DFT results

1. α-cristobalite SiO2(101) with 4.9 Q3 silanols (single Si-OH) per nm², reaction O-SiCl3* + H2O + H2O → O-SiCl2(OH)* + HCl + H2O (co-reactant's ligand exchange; following O-H* + SiCl4 → O-SiCl3* + HCl; the grafted Si is bonded to one O of the surface), 1.63 nm² surface cell: HSE06-D3(BJ)//r2SCAN+rVV10 (remark: not checked against measurements) co-adsorption energy of both molecules before reaction (negative if bound) -1.46 eV, reaction energy (from the separated reactants to the separated products) -0.06 eV, reaction energy (from the separated reactants to the separated products, at the best site found) -0.39 eV, reaction energy (from the separated reactants to the adsorbed products, before desorption) -1.07 eV, desorption energy of both gaseous products 1.02 eV